First-principles data

Formula & Symmetry & Case & Functional & Remark & Result \\
\hline
beta-Ga2O3 & C2/m & Mg on Ga's site next to Zn on Ga's site, charge -1, spin 1/2, on the Ga site with 4 O at a mean 1.84 Å and the Ga site with 6 O at a mean 2.00 Å, about C1 symmetry, nucleus: O with 3 Ga at 1.86 to 1.99 Å, 2.53 Å from the atom with the most spin & HSE06 & - & principal component of A(¹⁷O) with the smallest absolute value -8.62 MHz; ¹⁷O HFC principal value A$_{ii}$ (second largest in magnitude) -8.68 MHz; ¹⁷O A-tensor eigenvalue of largest magnitude -73.2 MHz; core-polarisation term of the isotropic ¹⁷O HFCC 18.2 MHz \\
hydroxylated α-cristobalite SiO$_{2}$(101) (single silanols, 4.9 OH/nm²) & - & band of the O-H stretch of weakly hydrogen-bonded OH bonded to Si (the 2nd highest in wavenumber of 3 such; one mode per cell) at the reacting site after the step Hf-O-H* + TiCl4 → Hf-O-TiCl3* + HCl (earlier: HfCl4 binds at O-H and loses Cl as HCl, then H2O replaces the grafted group's Cl with OH, releasing HCl (three times)), 1.6 nm² surface cell & GGA-PBEsol & the product may have lower forms & mean internuclear distance r of the bonds taking part in the stretch 0.980 Å \\
the reaction SiH2I2* → SiHI2* + H* on Co/Si-terminated CoSi(100) precovered with 4.3 PF3 per nm² & - & 1.17 nm² cell & harmonic transition-state theory on optB88-vdW//rev-vdW-DF2 & the same calculation in rev-vdW-DF2 missed its lab check on clean surfaces' barriers & log10(k$_{f}$/s⁻¹) at 200 °C 8.0; log10(k$_{f}$/s⁻¹) at 300 °C 8.8; log10(k$_{f}$/s⁻¹) at 400 °C 9.3; log10 of the reverse rate constant in s⁻¹ at 300 °C, per site at unit coverages 9.1; log10 of the unblocked reaction probability per gas-surface encounter at 300 °C (no blocking by the layer) -0.1 \\
bare TiN (100) substrate & - & C atom (bonded to H and 2 C, and to Ti of the surface) of intact adsorbed MgCp2, surface coverage 0.86 nm⁻² & r2SCAN ΔSCF on r2SCAN+rVV10 geometries & its lab check passed, but had no case like this; partly dissociated, with a bond stretched by over 18% & BE(C 1s) relative to the Fermi edge with single-line experimental calibration 284.85 eV \\